DFT results

amorphous HfO2 bearing 6.7 fluorine atoms per square nanometer, reaction [C6H7N]* + HfCl4 → [C6H7N]·HfCl4 at a full inhibitor layer of aniline (bound by aniline → aniline*; 3.3 per nm²), 10 Pa gas pressure, 1.19 nm² cell | transition-state theory on HSE06-D3(BJ)//r²SCAN+rVV10 (remark: not checked against measurements; an unconfirmed saddle; one patch of a glass that a learned potential made; the slab has a lower form; with estimated vibrations) | common logarithm of the net per-site reaction rate in s⁻¹ at 150 °C, competition from other reactions ignored -4.6 | common logarithm of the net per-site reaction rate in s⁻¹ at 250 °C, competition from other reactions ignored -2.7 | common logarithm of the net per-site reaction rate in s⁻¹ at 350 °C, competition from other reactions ignored -1.5